compound & system & method & remark & result \\
\hline
amorphous Ga$_{2}$O$_{3}$ (a-Ga$_{2}$O$_{3}$) & O atom (neighbours Ga at 1.88 Å (which has 5 O), Ga at 1.94 Å (5 O), Ga at 2.00 Å (4 O), Ga at 2.22 Å (5 O); 2.22 Å from the defect) at an O vacancy (charge +1; the missing O was bonded to 3 Ga; nearest metals Ga at 1.7 Å, Ga at 1.9 Å, Ga at 2.4 Å, Ga at 3.3 Å and Ga at 3.6 Å) & HSE06 on r2SCAN geometries & a learned potential made the glass; this form is never the stable one in HSE06 & net s spin on the atom (in its PAW sphere) 0.010 electrons; net p spin on the atom (in its PAW sphere) 0.046 electrons \\
amorphous Ga-Zn-O with Ga:Zn = 2:1 & O atom (neighbours Ga at 1.88 Å (which has 4 O), Ga at 1.93 Å (3 O), Zn at 2.10 Å (5 O), Zn at 2.19 Å (4 O); 2.89 Å from the defect) at an O vacancy holding one H (charge 0; as H on metal; the missing O was bonded to 2 Ga and 1 Zn; nearest metals Ga at 1.7 Å, Ga at 2.1 Å, Zn at 2.2 Å, Ga at 3.1 Å and Ga at 3.3 Å) & HSE06 on r2SCAN geometries & a learned potential made the glass; it may ionize in a larger cell; this form is never the stable one in HSE06 & net s spin on the atom (in its PAW sphere) 0.009 electrons; net p spin on the atom (in its PAW sphere) 0.053 electrons \\
low-density a-InGaZnO$_{4}$ (ρ = 5.53 g/cm³) & In atom (neighbours O at 2.00, 2.08, 2.14, 2.15 and 2.65 Å; nearest metal In at 3.11 Å; 4.82 Å from the defect) at an O vacancy (charge +1; the missing O was bonded to 2 Ga and 3 Zn; nearest metals Ga at 1.6 Å, Zn at 2.3 Å, Zn at 2.4 Å, Ga at 2.4 Å and Zn at 2.4 Å) & r2SCAN meta-GGA & a learned potential made the glass; this form is never the stable one in HSE06 & net s spin on the atom (in its PAW sphere) 0.002 electrons; net p spin on the atom (in its PAW sphere) 0.001 electrons; net d spin on the atom (in its PAW sphere) 0.000 electrons \\
amorphous In-Zn-O with In:Zn = 1:5 & O atom (neighbours Zn at 2.00 Å (which has 4 O), Zn at 2.04 Å (4 O), Zn at 2.16 Å (4 O), In at 2.19 Å (5 O); 2.37 Å from the defect) at interstitial H (charge 0; as H on metal; nearest metals Zn at 1.6 Å, Zn at 1.8 Å, In at 2.7 Å, Zn at 2.9 Å and Zn at 2.9 Å) & r2SCAN meta-GGA & a learned potential made the glass; the structure isn't a minimum in HSE06; this form is never the stable one in HSE06 & net s spin on the atom (in its PAW sphere) 0.005 electrons; net p spin on the atom (in its PAW sphere) 0.113 electrons \\
amorphous In-Zn-O with In:Zn = 1:1 & Zn atom (neighbours O at 1.87, 1.90 and 2.03 Å; nearest metal In at 2.80 Å; 1.8 Å from the defect) at an O vacancy (charge +1; the missing O was bonded to 1 In and 2 Zn; nearest metals Zn at 1.8 Å, In at 2.0 Å, Zn at 2.3 Å, Zn at 3.4 Å and Zn at 3.5 Å) & HSE06 on r2SCAN geometries & a learned potential made the glass; this form is never the stable one in HSE06 & net s spin on the atom (in its PAW sphere) 0.028 electrons; net p spin on the atom (in its PAW sphere) 0.046 electrons; net d spin on the atom (in its PAW sphere) 0.015 electrons \\
amorphous Ga-Zn-O with Ga:Zn = 1:5 & Zn atom (neighbours O at 1.97, 1.97 and 2.27 Å; nearest metal Zn at 2.62 Å; 1.92 Å from the defect) with the most spin in its sphere at an O vacancy holding one H (charge 0; as H on metal; the missing O was bonded to 4 Zn; nearest metals Zn at 1.9 Å, Zn at 1.9 Å, Zn at 1.9 Å, Zn at 2.7 Å and Zn at 2.9 Å) & r2SCAN meta-GGA & a learned potential made the glass; it may ionize in a larger cell; this form is never the stable one in HSE06 & net s spin on the atom (in its PAW sphere) 0.081 electrons; net p spin on the atom (in its PAW sphere) 0.055 electrons; net d spin on the atom (in its PAW sphere) 0.008 electrons \\
amorphous In-Ga-Zn-O (In:Ga:Zn = 3:1:2) & Ga atom (neighbours O at 1.81, 1.83, 1.86 and 1.94 Å; nearest metal In at 2.98 Å; 5.4 Å from the defect) at an O vacancy holding one H (charge 0; as H on metal; the missing O was bonded to 3 In; nearest metals In at 2.0 Å, In at 2.2 Å, In at 2.4 Å, Zn at 3.4 Å and Zn at 3.5 Å) & HSE06 on r2SCAN geometries & a learned potential made the glass; it may ionize in a larger cell; this form is never the stable one in HSE06 & net s spin on the atom (in its PAW sphere) 0.006 electrons; net p spin on the atom (in its PAW sphere) 0.004 electrons; net d spin on the atom (in its PAW sphere) 0.001 electrons \\
amorphous In-Ga-Zn-O (In:Ga:Zn = 5:1:3) & In atom (neighbours O at 2.09, 2.09, 2.10 and 2.14 Å; nearest metal In at 3.01 Å; 2.12 Å from the defect) at an O vacancy (charge +1; the missing O was bonded to 4 In; nearest metals In at 1.9 Å, In at 2.1 Å, In at 2.1 Å, In at 2.5 Å and Zn at 3.2 Å) & LAK on r2SCAN geometries & a learned potential made the glass; the structure isn't a minimum in HSE06; it may ionize in a larger cell; this form is never the stable one in HSE06 & net s spin on the atom (in its PAW sphere) 0.017 electrons; net p spin on the atom (in its PAW sphere) 0.026 electrons; net d spin on the atom (in its PAW sphere) 0.010 electrons \\
amorphous In-Ga-Zn-O (In:Ga:Zn = 1:1:2) & Zn atom (neighbours O at 1.96, 1.98, 2.03 and 2.03 Å; nearest metal Zn at 3.08 Å; 2.02 Å from the defect) at an O vacancy (charge +1; the missing O was bonded to 2 Ga and 1 Zn; nearest metals Ga at 1.5 Å, Ga at 1.8 Å, Zn at 2.0 Å, In at 3.2 Å and Zn at 3.2 Å) & HSE06 on r2SCAN geometries & a learned potential made the glass; the structure isn't a minimum in HSE06; this form is never the stable one in HSE06 & net s spin on the atom (in its PAW sphere) -0.003 electrons; net p spin on the atom (in its PAW sphere) -0.001 electrons; net d spin on the atom (in its PAW sphere) 0.009 electrons \\
amorphous In-Ga-Zn-O (In:Ga:Zn = 1:4:1) & Ga atom (neighbours O at 1.80, 1.87, 1.88 and 2.01 Å; nearest metal Ga at 3.13 Å; 3.59 Å from the defect) at an O vacancy (charge +1; the missing O was bonded to 3 Ga; nearest metals Ga at 1.8 Å, Ga at 2.0 Å, Ga at 2.2 Å, Zn at 2.9 Å and Ga at 2.9 Å) & LAK on r2SCAN geometries & a learned potential made the glass; it may ionize in a larger cell; this form is never the stable one in HSE06 & net s spin on the atom (in its PAW sphere) 0.005 electrons; net p spin on the atom (in its PAW sphere) 0.002 electrons; net d spin on the atom (in its PAW sphere) 0.000 electrons \\
amorphous In-Ga-Zn-O (In:Ga:Zn = 3:2:1) & In atom (neighbours O at 2.03, 2.05, 2.17, 2.21, 2.32 and 2.47 Å; nearest metal In at 3.07 Å; 4.85 Å from the defect) at an O vacancy holding two H (charge +1; as H2; the missing O was bonded to 2 In, 1 Ga and 1 Zn; nearest metals Ga at 2.0 Å, Zn at 2.6 Å, In at 2.8 Å, In at 3.1 Å and In at 3.6 Å) & HSE06 on r2SCAN geometries & a learned potential made the glass; it may ionize in a larger cell; this form is never the stable one in HSE06 & net s spin on the atom (in its PAW sphere) 0.007 electrons; net p spin on the atom (in its PAW sphere) 0.002 electrons; net d spin on the atom (in its PAW sphere) 0.000 electrons \\
amorphous Ga-Zn-O with Ga:Zn = 1:1 & Ga atom (neighbours O at 1.81, 1.83, 1.85 and 1.86 Å; nearest metal Zn at 3.05 Å; 4.11 Å from the defect) at an O vacancy (charge +1; the missing O was bonded to 2 Ga and 1 Zn; nearest metals Ga at 1.9 Å, Zn at 2.2 Å, Ga at 2.9 Å, Ga at 3.0 Å and Ga at 3.6 Å) & r2SCAN meta-GGA & a learned potential made the glass; this form is never the stable one in HSE06 & net s spin on the atom (in its PAW sphere) -0.001 electrons; net p spin on the atom (in its PAW sphere) -0.002 electrons; net d spin on the atom (in its PAW sphere) 0.001 electrons \\
amorphous In-Ga-Zn-O (In:Ga:Zn = 4:2:3) & Ga atom (neighbours O at 1.80, 1.80 and 1.86 Å; nearest metal Ga at 3.04 Å; 1.74 Å from the defect) at an O vacancy (charge +1; the missing O was bonded to 2 In and 1 Ga; nearest metals Ga at 1.7 Å, In at 2.0 Å, In at 2.1 Å, In at 3.1 Å and Ga at 3.2 Å) & LAK on r2SCAN geometries & a learned potential made the glass; this form is never the stable one in HSE06 & net s spin on the atom (in its PAW sphere) 0.029 electrons; net p spin on the atom (in its PAW sphere) 0.043 electrons; net d spin on the atom (in its PAW sphere) 0.010 electrons \\
amorphous In-Zn oxide (In:Zn = 2:1) & Zn atom (neighbours O at 1.96, 2.02, 2.02 and 2.20 Å; nearest metal Zn at 2.81 Å; 2.32 Å from the defect) at an O vacancy (charge +1; the missing O was bonded to 2 In and 2 Zn; nearest metals In at 1.8 Å, Zn at 2.3 Å, Zn at 2.6 Å, In at 2.6 Å and Zn at 3.3 Å) & LAK on r2SCAN geometries & a learned potential made the glass; it may ionize in a larger cell; this form is never the stable one in HSE06 & net s spin on the atom (in its PAW sphere) 0.000 electrons; net p spin on the atom (in its PAW sphere) 0.017 electrons; net d spin on the atom (in its PAW sphere) 0.026 electrons \\
amorphous Ga-Zn-O with Ga:Zn = 5:1 & Ga atom (neighbours O at 1.88, 1.89, 1.92, 2.02 and 2.30 Å; H at 1.90 Å; nearest metal Zn at 2.84 Å; 1.9 Å from the defect) at an O vacancy holding one H (charge 0; as H on metal; the missing O was bonded to 3 Ga; nearest metals Ga at 1.8 Å, Ga at 2.0 Å, Ga at 2.1 Å, Ga at 3.2 Å and Ga at 3.4 Å) & HSE06 on r2SCAN geometries & a learned potential made the glass; it may ionize in a larger cell; this form is never the stable one in HSE06 & net s spin on the atom (in its PAW sphere) 0.006 electrons; net p spin on the atom (in its PAW sphere) 0.007 electrons; net d spin on the atom (in its PAW sphere) 0.002 electrons \\
amorphous In-Ga-Zn-O (In:Ga:Zn = 1:3:2) & Ga atom (neighbours O at 1.83, 1.83 and 1.88 Å; H at 1.56 Å; nearest metal Zn at 2.88 Å; 1.56 Å from the defect) at an O vacancy holding one H (charge 0; as H on metal; the missing O was bonded to 2 Ga and 1 Zn; nearest metals Ga at 1.7 Å, Zn at 1.9 Å, Ga at 1.9 Å, Ga at 2.9 Å and Zn at 3.5 Å) & r2SCAN meta-GGA & a learned potential made the glass; this form is never the stable one in HSE06 & net s spin on the atom (in its PAW sphere) 0.025 electrons; net p spin on the atom (in its PAW sphere) 0.028 electrons; net d spin on the atom (in its PAW sphere) 0.006 electrons \\